r2SCAN gives S on the Cu site at the (101)[010] symmetric tilt grain boundary in θ-CuAl2 (A = 0.92 nm² per solute) (remark: not checked against measurements; a lower structure of the clean boundary exists; the solute relaxes over 1 Å off that site) a segregation energy from its most stable form, off the lattice sites beside an empty Cu site, in bulk CuAl2 (negative if bound) (most stable site) of -0.55 eV.